1. Ag<sub>3</sub>Pd<sub>2</sub>Mg<sub>4</sub> (P-3m1), Zn<sub>Mg</sub> center (next to 7 Ag, 4 Mg and 3 Pd), 1 of 16 replaced: HSE06 hybrid DFT substitution energy 0.28 eV
2. Ag<sub>2</sub>ScMgF<sub>7</sub> (Imm2), Cl<sub>F</sub> center (site 1 of 6), 1 of 28 replaced: SevenNet-0 (machine-learned potential) substitution energy 1.81 eV
3. Ga<sub>5</sub>N<sub>4</sub>As (R3m), C<sub>N</sub> center (site 2 of 4), 1 of 16 replaced: MACE-MPA-0 (machine-learned potential) substitution energy 2.29 eV
4. Al<sub>4</sub>GaAsSb<sub>4</sub> (R3m), Si<sub>Sb</sub> center (site 3 of 4), 1 of 28 replaced: PET-OMAD-S (machine-learned potential) substitution energy 0.90 eV
5. Rh<sub>3</sub>ScSi<sub>7</sub> (R-3c), Pb<sub>Si</sub> center (9-fold site), 1 of 28 replaced: DFT (PBEsol) substitution energy 2.66 eV
6. Sc2ZrAlC (P4/mmm), B substituting for C, 1 in 6: r2SCAN meta-GGA substitution energy 1.44 eV
7. Bi<sub>5</sub>HfLa<sub>3</sub> (P6<sub>3</sub>/mcm), Zr<sub>La</sub> center, 1 of 12 replaced: vdW-DF (remark: doubtful: it includes the strain energy of another functional's geometry) substitution energy 2.45 eV
8. Cs2Sb2Al2O7 (P-3m1), Rb substituting for Cs, 1 in 6: DFT-LDA (remark: doubtful: it includes the strain energy of another functional's geometry) substitution energy 0.07 eV
9. SrBaGeSe<sub>4</sub> (P2<sub>1</sub>/m), Pb<sub>Ge</sub> center, 1 of 4 replaced: r²SCAN+rVV10 (remark: doubtful: it includes the strain energy of another functional's geometry) substitution energy 1.20 eV
10. W<sub>3</sub>TaS<sub>4</sub>Se<sub>4</sub> (Cm), Sb<sub>Se</sub> center (site 4 of 4), 1 of 8 replaced: HSE06+D3(BJ) (remark: doubtful: it includes the strain energy of another functional's geometry) substitution energy 2.18 eV
11. Mo<sub>4</sub>V<sub>3</sub> (R-3), W<sub>Mo</sub> center (next to 2 Mo and 6 V), 1 of 16 replaced: DFT (PBEsol) substitution energy 0.06 eV
12. Ni<sub>4</sub>Pt<sub>3</sub>Co<sub>2</sub>Fe<sub>3</sub> (Pmm2), Ga<sub>Ni</sub> center (next to 4 Fe, 2 Ni and 6 Pt), 1 of 16 replaced: DFT (PBEsol) substitution energy -0.59 eV
13. Hf<sub>2</sub>Ge (I4/mcm), Si<sub>Ge</sub> center, 1 of 8 replaced: r²SCAN+rVV10 (remark: doubtful: it includes the strain energy of another functional's geometry) substitution energy -0.21 eV
14. Rh<sub>4</sub>TiZr<sub>3</sub> (P4/mmm), Ta<sub>Zr</sub> center (12-fold site), 1 of 12 replaced: r²SCAN+SOC (remark: doubtful: it includes the strain energy of another functional's geometry) substitution energy 0.82 eV
15. Sc3Zn4Si2 (P31m), Ge substituting for Si, 1 in 6: r²SCAN+SOC substitution energy -0.09 eV
16. Sc<sub>3</sub>SiS<sub>2</sub> (C2/m), In<sub>Sc</sub> center (site 1 of 2), 1 of 15 replaced: r2SCAN meta-GGA substitution energy 3.47 eV
17. L1₂-ordered AgPt<sub>3</sub>, Li<sub>Pt</sub> center, 1 of 24 replaced: optB88-vdW (remark: doubtful: it includes the strain energy of another functional's geometry) substitution energy -1.04 eV
18. Th3P4-type La<sub>3</sub>Se<sub>4</sub>, Zr<sub>La</sub> center, 1 of 12 replaced: HSE06 hybrid DFT substitution energy 2.08 eV
19. AlRh<sub>5</sub>Sc<sub>2</sub>B<sub>2</sub> (P4/mbm), C<sub>B</sub> center, 1 of 8 replaced: r2SCAN meta-GGA substitution energy 2.01 eV
20. BaN6 (P21/m), La substituting for Ba, 1 in 4: r2SCAN meta-GGA substitution energy 1.35 eV
21. Au5CuBi (P4/mmm), Ag substituting for Cu, 1 in 4: r2SCAN meta-GGA substitution energy -0.09 eV
22. Fe<sub>2</sub>RuBa<sub>3</sub>O<sub>9</sub> (P-3m1), Co<sub>Fe</sub> center, 1 of 4 replaced: HSE06 hybrid DFT (remark: doubtful: it includes the strain energy of another functional's geometry) substitution energy 1.62 eV
23. Y2NbFeSi2 (P-4m2), Ru substituting for Fe, 1 in 4: r2SCAN meta-GGA (remark: doubtful) substitution energy -0.62 eV
24. V<sub>2</sub>TaHfGe<sub>2</sub> (P4mm), Zr<sub>Hf</sub> center, 1 of 4 replaced: optPBE-vdW substitution energy -0.16 eV
25. Rh<sub>3</sub>La<sub>7</sub> (P6<sub>3</sub>mc), Ir<sub>Rh</sub> center, 1 of 12 replaced: mBEEF (remark: doubtful: it includes the strain energy of another functional's geometry) substitution energy -0.03 eV
26. Pd<sub>3</sub>Te<sub>4</sub> (I4<sub>1</sub>/amd), Ni<sub>Pd</sub> center (4-fold site), 1 of 12 replaced: TM (remark: doubtful: it includes the strain energy of another functional's geometry) substitution energy 0.30 eV
27. NbIr (Pmma), Au substituting for Nb (site 2 of 2), 1 in 12: DFT-LDA (remark: doubtful: it includes the strain energy of another functional's geometry) substitution energy 1.11 eV
28. AuInBi (C2/m), Sn substituting for Bi, 1 in 8: PET-OMAD-S (machine-learned potential) substitution energy -0.05 eV
29. MgH<sub>4</sub>O<sub>2</sub>At<sub>2</sub> (C2/m), N<sub>O</sub> center, 1 of 8 replaced: DFT (PBEsol) substitution energy 3.93 eV
30. orthorhombic perovskite KNbO3, Rb substituting for K, 1 in 6: r2SCAN meta-GGA substitution energy 0.41 eV
31. Cu<sub>3</sub>NiMg<sub>2</sub> (R-3m), Al<sub>Mg</sub> center, 1 of 8 replaced: PET-MAD-S 1.6 (machine-learned potential) substitution energy -0.08 eV
32. Ga8N5P3 (P3m1), As substituting for N (site 1 of 5), 1 in 15: r²SCAN+D4 substitution energy 0.54 eV